MgCo2V2O8 (C2/m, monoclinic) by r2SCAN+U → mean Mg on-site force constant 151 N/m, mean Co on-site force constant 167 N/m, mean V on-site force constant 740 N/m, mean O on-site force constant 235 N/m
AgAuGa2O4 (P-6m2, hexagonal) by r²SCAN → mean Ag on-site force constant 141 N/m, mean Au on-site force constant 178 N/m, mean Ga on-site force constant 264 N/m, mean O on-site force constant 223 N/m
Ba3SrIrO6 (R-3c, rhombohedral) by r²SCAN → mean Ba on-site force constant 97 N/m, mean Sr on-site force constant 160 N/m, mean Ir on-site force constant 514 N/m, mean O on-site force constant 125 N/m
CaMg2(PO4)2 (P-3, trigonal) by r²SCAN → mean Ca on-site force constant 115 N/m, mean Mg on-site force constant 214 N/m, mean P on-site force constant 1051 N/m, mean O on-site force constant 352 N/m
SrH4P2O6 (P-1, triclinic) by r2SCAN+rVV10 → mean Sr on-site force constant 123 N/m, mean H on-site force constant 189 N/m, mean P on-site force constant 992 N/m, mean O on-site force constant 387 N/m
LiHgPS4 (I-4, tetragonal) by r²SCAN → mean Li on-site force constant 45 N/m, mean Hg on-site force constant 67 N/m, mean P on-site force constant 364 N/m, mean S on-site force constant 150 N/m
NiCo2F6 (P4_2/mnm, tetragonal) by r2SCAN+U → mean Ni on-site force constant 232 N/m, mean Co on-site force constant 212 N/m, mean F on-site force constant 122 N/m
sinhalite (MgAlBO4) by r²SCAN → mean Mg on-site force constant 183 N/m, mean Al on-site force constant 367 N/m, mean B on-site force constant 487 N/m, mean O on-site force constant 332 N/m
CuSi2P3 (Imm2, orthorhombic) by r²SCAN → mean Cu on-site force constant 117 N/m, mean Si on-site force constant 235 N/m, mean P on-site force constant 217 N/m
SrPdSn3 (I4mm, tetragonal) by r²SCAN → mean Sr on-site force constant 37 N/m, mean Pd on-site force constant 112 N/m, mean Sn on-site force constant 92 N/m
PtS2O6F2 (P-3, trigonal) by r2SCAN+rVV10 → mean Pt on-site force constant 196 N/m, mean S on-site force constant 1234 N/m, mean O on-site force constant 383 N/m, mean F on-site force constant 218 N/m
PbIn2S4 (Pnma) by r²SCAN → mean Pb on-site force constant 46 N/m, mean In on-site force constant 111 N/m, mean S on-site force constant 98 N/m
La3Ta2N6 (I4/mmm, tetragonal) by r²SCAN → mean La on-site force constant 141 N/m, mean Ta on-site force constant 419 N/m, mean N on-site force constant 190 N/m
WSeS (P-3m1) by r2SCAN+rVV10 → mean W on-site force constant 407 N/m, mean Se on-site force constant 216 N/m, mean S on-site force constant 216 N/m
Ag5CuF8 (I-4) by r²SCAN → mean Ag on-site force constant 82 N/m, mean Cu on-site force constant 223 N/m, mean F on-site force constant 74 N/m
ordered Rb0.5K0.5CaSb (P4mm, tetragonal) by r2SCAN+rVV10 → mean Rb on-site force constant 21 N/m, mean K on-site force constant 15 N/m, mean Ca on-site force constant 73 N/m, mean Sb on-site force constant 67 N/m
Rb2Cu2TiS4 (P42/mcm) by r²SCAN → mean Rb on-site force constant 29 N/m, mean Cu on-site force constant 66 N/m, mean Ti on-site force constant 319 N/m, mean S on-site force constant 130 N/m
NaCaVO4 (Cmcm, orthorhombic) by r²SCAN → mean Na on-site force constant 49 N/m, mean Ca on-site force constant 130 N/m, mean V on-site force constant 825 N/m, mean O on-site force constant 233 N/m
BiMgO(PO4) (P2_1/c, monoclinic) by r²SCAN → mean Bi on-site force constant 223 N/m, mean Mg on-site force constant 157 N/m, mean P on-site force constant 990 N/m, mean O on-site force constant 302 N/m
V(SO4)2 (C2/m, monoclinic) by r2SCAN+U+rVV10 → mean V on-site force constant 393 N/m, mean S on-site force constant 1144 N/m, mean O on-site force constant 365 N/m
Cu2C2N3H2Br2 (C2/c, monoclinic) by r²SCAN → mean Cu on-site force constant 117 N/m, mean C on-site force constant 875 N/m, mean N on-site force constant 650 N/m, mean H on-site force constant 236 N/m, mean Br on-site force constant 63 N/m
K5Te3 (I4/m, tetragonal) by r2SCAN+rVV10 → mean K on-site force constant 27 N/m, mean Te on-site force constant 48 N/m
In2AlAsSe3 (Cm) by r2SCAN+rVV10 → mean In on-site force constant 139 N/m, mean Al on-site force constant 167 N/m, mean As on-site force constant 166 N/m, mean Se on-site force constant 118 N/m
EuHBr (P4/nmm) by r²SCAN → mean Eu on-site force constant 80 N/m, mean H on-site force constant 44 N/m, mean Br on-site force constant 53 N/m